DFT results

When the (010) surface of MgRuIn2 (space group Cmcm) (10.5 Å film) is calculated with HSE12s, the average DOS within approximately ±0.2 eV of the Fermi level is 0.320 states/eV per atom.
When the (101) surface of Y3Ag2In (space group P4/mmm) (13.7 Å film) is calculated with GGA-PBEsol, the specific surface energy is 1.30 J m⁻².
When the rhombohedral NaS2Sc(11-20) surface (space group #166) (5.6 Å slab) is calculated with r²SCAN, the electron affinity (EA) is 3.29 eV.
We ran GGA-PBEsol on an aluminum-on-boron substitution (Al_{B}) in trigonal B2Hf (space group #164) (1-in-36 replacement) and found that its average DOS within approximately ±0.4 eV of the Fermi level is 0.097 states/eV per atom.
When a tin-on-indium substitution (Sn_{In}) in cubic Ag7In (space group #225) (1-in-4 replacement) is calculated with GGA-PBEsol, the average DOS within approximately ±0.4 eV of the Fermi level is 0.249 states/eV per atom.
We ran HSE on a neutral Ca interstitial in CaIn2Ga2 (space group I4/mmm) (25-atom cell, from the pure elements) (remark: doubtful: it includes the strain energy of another functional's geometry) and found that its E_form is 1.83 eV.
When a neutral molybdenum-on-silver antisite defect (Mo_{Ag}) (site 1 of 2) in monoclinic Ag2AlMo12Pt (space group #10) (32 atoms/cell) is calculated with r²SCAN, the average outward displacement of the defect's nearest neighbors is -0.018 Å and the largest host-atom relaxation distance is 0.034 Å.
We ran HSE on orthorhombic F2Ge (space group #19) and found that its calculated widest DOS gap near the Fermi level EF is 5.182 eV and its calculated E_LUMO − E_HOMO is 5.182 eV.
We ran r²SCAN+rVV10 on trigonal BaCoO2 (space group #152) and found that its calculated E_LUMO − E_HOMO is 0.097 eV.
We ran OFR2 on hexagonal Ag3Te (space group #194) and found that its average DOS within approximately ±0.2 eV of the Fermi level is 0.175 states/eV per atom.
When the rhombohedral BaGa4Pt2Rh(10-10) surface (space group #166) (6.1 Å slab) is calculated with HISS, the calculated electronic band gap is 0.00 eV.
We ran HSE on tetragonal Au6CaSi2 (space group #123) and found that its average DOS within approximately ±0.4 eV of the Fermi level is 0.255 states/eV per atom.
When triclinic H4K3NaS4 (space group #1) is calculated with GGA-PBEsol, the formation enthalpy is -0.73 eV per atom.
When the (100) surface of BeZnS2 (space group Pmn21) (10.8 Å film) is calculated with r²SCAN, the ionization energy is 6.54 eV.
When the orthorhombic SeTi(110) surface (space group #62) (9.0 Å slab) is calculated with LDA, the work function is 4.19 eV.
Experimentally, S2Sn (hexagonal, P-3m1) has a formation enthalpy of -153.6 kJ/mol (298.15 K). We ran PET-OMat-S+D3(BJ) (machine-learned potential) on cubic S2Sn (space group #227) and found that its formation enthalpy is -0.55 eV per atom.